{"formula": "low-density a-InGaZnO4 (ρ = 4.75 g/cm³)", "case": "In atom (bonded to 5 O; to 6 O without the defect; 2.52 Å from the defect) at an O vacancy (charge 0; the missing O was bonded to 3 In and 1 Ga; nearest metals In at 2.0 Å, Ga at 2.0 Å, In at 2.2 Å, In at 2.5 Å and Zn at 3.5 Å)", "xc": "HSE06 on r2SCAN geometries", "remark": "such values missed their lab check, which had only other elements; a learned potential made the glass", "¹¹⁵In C_Q [MHz]": 129}
{"formula": "amorphous In-Ga-Zn oxide (In:Ga:Zn = 3:1:1)", "case": "In atom (bonded to 6 O at 2.11 to 2.32 Å), defect-free, quenched sample 3", "xc": "r2SCAN with semicore states", "remark": "such values missed their lab check, which had only other elements; a learned potential made the glass", "¹¹⁵In C_Q [MHz]": -98}
{"formula": "amorphous In-Ga-Zn-O (In:Ga:Zn = 10:1:1)", "case": "In atom (bonded to 5 O; 2.87 Å from the defect) at an O vacancy holding two H (charge 0; as two H on metals; the missing O was bonded to 3 In and 1 Zn; nearest metals In at 2.1 Å, In at 2.2 Å, Zn at 2.3 Å, In at 3.1 Å and In at 3.2 Å)", "xc": "HSE06 on r2SCAN geometries", "remark": "such values missed their lab check, which had only other elements; a learned potential made the glass", "¹¹⁵In C_Q [MHz]": 276}
{"formula": "amorphous In-Ga-Zn oxide (In:Ga:Zn = 2:2:1)", "case": "In atom (bonded to 6 O; 2.70 Å from the defect) at interstitial H (charge +1; as a hydroxyl; nearest metals Zn at 2.3 Å, Zn at 2.5 Å, In at 2.7 Å, Ga at 2.9 Å and Ga at 3.0 Å)", "xc": "HSE06 on r2SCAN geometries", "remark": "such values missed their lab check, which had only other elements; a learned potential made the glass; includes a lasting rearrangement of the glass", "¹¹⁵In C_Q [MHz]": -115}
{"formula": "a-In2O3", "case": "In atom (with a share of the trapped electrons; neighbours O at 2.24, 2.24, 2.26, 2.32 and 2.41 Å; nearest metal In at 3.04 Å; 1.75 Å from the defect) at an O vacancy (charge 0; the missing O was bonded to 3 In; nearest metals In at 1.5 Å, In at 1.8 Å, In at 3.0 Å, In at 3.6 Å and In at 3.7 Å)", "xc": "HSE06 on r2SCAN geometries", "remark": "such values missed their lab check, which had only other elements; a learned potential made the glass", "¹¹⁵In C_Q [MHz]": 201, "η (EFG)": 0.65}
{"formula": "amorphous indium zinc oxide with an atomic In:Zn ratio of 5:1", "case": "In atom (bonded to 5 O; 3.69 Å from the defect) at an O vacancy (charge +2; the missing O was bonded to 1 In and 2 Zn; nearest metals In at 2.4 Å, Zn at 2.4 Å, Zn at 2.7 Å, In at 3.6 Å and In at 3.7 Å)", "xc": "LAK on r2SCAN geometries", "remark": "such values missed their lab check, which had only other elements; a learned potential made the glass", "¹¹⁵In C_Q [MHz]": 178}
{"formula": "amorphous indium gallium oxide with an atomic In:Ga ratio of 1:1", "case": "In atom (bonded to 5 O and 1 H; to 6 O without the defect; 2.01 Å from the defect) at an O vacancy holding one H (charge +1; as H on metal; the missing O was bonded to 1 In and 2 Ga; nearest metals Ga at 1.7 Å, In at 2.2 Å, Ga at 2.8 Å, In at 3.4 Å and Ga at 3.6 Å)", "xc": "HSE06 on r2SCAN geometries", "remark": "such values missed their lab check, which had only other elements; a learned potential made the glass; includes a lasting rearrangement of the glass", "¹¹⁵In C_Q [MHz]": -209}
{"formula": "amorphous In-Ga-Zn-O (In:Ga:Zn = 5:1:6)", "case": "In atom (bonded to 6 O at 2.08 to 2.61 Å), melt-quench model no. 1, without defects", "xc": "LAK on r2SCAN geometries", "remark": "such values missed their lab check, which had only other elements; a learned potential made the glass", "¹¹⁵In C_Q [MHz]": 310}